First-principles data

optB88-vdW//rev-vdW-DF2 run on the reaction Ta(N(CH3)2)4(NH3)* → Ta(N(CH3)2)4(NH2)* + H* on N-terminated ε-TaN(10-11) (remark: the same calculation in rev-vdW-DF2 missed its lab check) finished: activation energy (Ea) relative to the adsorbed reactant state = 0.50 eV
optB88-vdW//rev-vdW-DF2 run on dissociation of adsorbed RhCl(CO)2 into adsorbed RhCl(CO) and CO on the Al/Rh-terminated RhAl(110) surface bearing 11.9 H atoms per nm², surface cell area 1.01 nm² (remark: the same calculation in rev-vdW-DF2 missed its lab check on clean surfaces' barriers; the saddle has no imaginary mode on a rigid slab) finished: activation energy (Ea) relative to the adsorbed reactant state = 0.92 eV, ETS − E(gas-phase reactant) = -2.09 eV, transition-state energy relative to that on the clean surface, both referenced to the gas phase = 1.02 eV
RPBE//rev-vdW-DF2 run on reaction Ni(dmap)2* → Ni(dmap)* + dmap* on Al/Ni-terminated NiAl(110) precovered with 1.8 dmap per nm², 1.64 nm² cell, dmap: 1-dimethylamino-2-propoxide (remark: the layer rearranges into a higher form than its reference, and a lower one may exist; the search may have missed a lower arrangement of the layer; DFT didn't follow the whole path; the reactant is unbound in this method, so this means little) finished: activation energy (Ea) relative to the adsorbed reactant state = 1.84 eV
optB88-vdW//rev-vdW-DF2 run on conversion of adsorbed HCOOH to adsorbed CHOH plus adsorbed oxygen on Ru(10-15) covered beforehand by 2.2 TMM per nm², 1.35 nm² cell, tmm: trimethylenemethane (remark: the same calculation in rev-vdW-DF2 missed its lab check on clean surfaces' barriers; the layer rearranges into a lower form than its reference; an adsorbed state may be short-lived; the layer has a lower arrangement that the search missed; counts from the reactant's rearranged layer; the search may have missed a lower arrangement of the layer) finished: activation energy (Ea) relative to the adsorbed reactant state = 0.74 eV
optB88-vdW//rev-vdW-DF2 run on decomposition of adsorbed CCHCHCHC to adsorbed CHCHC and adsorbed CHC on the Ir(100) surface (remark: the same calculation in rev-vdW-DF2 missed its lab check) finished: activation energy (Ea) relative to the adsorbed reactant state = 1.20 eV
RPBE//rev-vdW-DF2 run on the reaction Al(hfac)(CH3)* → Al(CH3)* + hfac* on Al/Cu-terminated θ-CuAl2(101), hfac: hexafluoroacetylacetonate (remark: the saddle has no imaginary mode on a rigid slab) finished: activation energy (Ea) relative to the adsorbed reactant state = 1.26 eV
RPBE//rev-vdW-DF2 run on the reaction NO* → N* + O* on Al/Ru-terminated RuAl(110) finished: activation energy (Ea) relative to the adsorbed reactant state = 0.66 eV
optB88-vdW//rev-vdW-DF2 run on the reaction Co(acac)3* → Co(CH3C(O)CHC(CH2)O)(acac)2* + H* on Co/Si-terminated CoSi(100) precovered with 20.5 Co per nm², 1.56 nm² cell, acac: acetylacetonate (remark: the same calculation in rev-vdW-DF2 missed its lab check on clean surfaces' barriers) finished: activation energy (Ea) relative to the adsorbed reactant state = 0.12 eV, ETS − E(gas-phase reactant) = -2.69 eV, transition-state energy relative to that on the clean surface, both referenced to the gas phase = -1.19 eV
optB88-vdW//rev-vdW-DF2 run on reaction chd* → cyclo[CH2CHCHCHCHCH]* + H* on Si/Ti-terminated C54-TiSi2(131) (axes a < b < c), chd: 1,3-cyclohexadiene (remark: the same calculation in rev-vdW-DF2 missed its lab check) finished: activation energy (Ea) relative to the adsorbed reactant state = 0.58 eV, ETS − E(gas-phase reactant) = -1.21 eV
r2SCAN+rVV10//rev-vdW-DF2 run on reaction Rh(EtCp)(chd)* → Rh(chd)* + (EtCp)* on Rh(211) precovered with 7.3 CO per nm², 1.78 nm² cell, chd: 1,3-cyclohexadiene (remark: the same calculation in rev-vdW-DF2 missed its lab check on clean surfaces' barriers; the barrier may be far too high, as the path may not begin at the reactant's lowest pose; a lower path may have been missed; the slab's lower magnetic state isn't used) finished: activation energy (Ea) relative to the adsorbed reactant state = 1.39 eV, ETS − E(gas-phase reactant) = -1.84 eV
rev-vdW-DF2 run on AlCl3* → AlCl2* + Cl* on I-precovered, Al-terminated Al3Ta(110) (5.7 I/nm²), surface cell area 1.4 nm² (remark: this method missed its lab check on clean surfaces' barriers) finished: activation energy (Ea) relative to the adsorbed reactant state = 0.57 eV
rev-vdW-DF2 run on the reaction MoCl4* → MoCl3* + Cl* on Si-terminated Mo3Si(110) precovered with 7.4 Cl per nm², 1.35 nm² cell (remark: this method missed its lab check on clean surfaces' barriers; the layer rearranges into a higher form than its reference, and a lower one may exist) finished: activation energy (Ea) relative to the adsorbed reactant state = 0.26 eV, transition-state energy relative to that on the clean surface, both referenced to the gas phase = 2.75 eV
rev-vdW-DF2 run on SiCl2OCH3(ads) → SiClOCH3(ads) + Cl(ads) on HfSi(210) (Si termination, b < c < a setting) (remark: this method missed its lab check) finished: activation energy (Ea) relative to the adsorbed reactant state = 0.05 eV
rev-vdW-DF2 run on the reaction Si2H6* → 2 SiH3* on Si-terminated TaSi2(10-12) precovered with 11.8 Si per nm², 1.53 nm² cell (remark: this method missed its lab check on clean surfaces' barriers) finished: activation energy (Ea) relative to the adsorbed reactant state = 0.96 eV, activation energy of the reverse reaction from the separately adsorbed products = 2.25 eV, ETS − E(gas-phase reactant) = 0.49 eV
optB88-vdW//rev-vdW-DF2 run on loss of one H atom from adsorbed CHCHCHCHCH to the surface, forming CHCHCHCHC* and H*, on Si-terminated Mo5Si3(110) (remark: the same calculation in rev-vdW-DF2 missed its lab check) finished: activation energy (Ea) relative to the adsorbed reactant state = 1.00 eV
r2SCAN+rVV10//rev-vdW-DF2 run on *BH2N(C(CH3)(NCH3))(CH3) → *Me-amd + *BH2 over Co(0001), Me-amd: N,N'-dimethylacetamidinate (remark: the same calculation in rev-vdW-DF2 missed its lab check; a lower, chelated state may have been missed) finished: activation energy (Ea) relative to the adsorbed reactant state = 1.02 eV